Calculated properties

AlCuMg (Imma) | DFT-HSE06 | calculated electronic band gap 0.00 eV
BaSBr (Immm) | DFT-r2SCAN | lowest Γ-point phonon frequency excluding acoustic modes (imaginary reported as negative) 51.50 cm⁻¹ | lattice thermal conductivity (κxx + κyy + κzz)/3 at 300 K 2.205 W m-1 K-1 | κl,avg (300 K, no isotope scattering) 2.212 W m-1 K-1
ordered Sn1.25Si0.75Pb (P3m1) | SCAN+rVV10 | near-Fermi-level density of states (DOS, window half-width ≈ 0.4 eV) 0.197 states/eV per atom
InCuNiZr (F-43m) | DFT-r2SCAN | lowest Γ-point phonon frequency excluding acoustic modes (imaginary reported as negative) 120.4 cm⁻¹